Simulation summary

DFT (PBE) gives TiWO4 [P21/c] (-2% [100] uniaxial strain) a longest Ti–X distance (X = first-shell neighbor) of 2.035 Å and a mean lateral strain ε_lat of 0.802 %. DFT (PBEsol) predicts that Ga3In2AsN4 [P1] has a longest As–X distance (X = first-shell neighbor) of 2.515 Å. vdW-DF-cx gives HfIr3 [Pm-3m] a density of electronic states g(E) within roughly 0.2 eV on either side of the Fermi level of 0.690 states/eV per atom, an average band velocity magnitude at EF of 5.077 10⁵ m/s, a polycrystalline shear modulus in the Voigt-Reuss-Hill approximation of 163.7 GPa, a polycrystalline Young's modulus (Hill) of 416.9 GPa, an elastic stiffness constant C11 of 440.3 GPa and an elastic stiffness constant C12 of 239.1 GPa. MACE-MPA-0 (machine-learned potential) predicts that Sr2TiNbO6 [P4/mmm] (at 8 GPa) has a volume per atom of 12.5 Å³/atom. DFT (PBE) predicts that VMg7 [I4/mmm] (-2.4% (110) biaxial strain) has a density of electronic states g(E) within roughly 0.4 eV on either side of the Fermi level of 0.511 states/eV per atom, a maximum local spin moment of 2.495 Bohr magnetons, an energy relative to the unstrained structure of 3.410 meV per atom and an average in-plane stress (σxx + σyy)/2 (tensile > 0) of -1.259 GPa. DFT (PBE) gives FeCsSe2 [Immm] (spin-polarized, FM) an enthalpy of formation of -0.70 eV per atom. DFT (PBE) predicts that TiSiN [I41md] has a density of electronic states g(E) within roughly 0.2 eV on either side of the Fermi level of 0.632 states/eV per atom, a spin polarisation of the electronic states near the Fermi level of 14.47 % and a maximum local spin moment of 0.414 Bohr magnetons. HSEsol gives PtK2C2 [P-3m1] a calculated band gap Eg of 1.50 eV.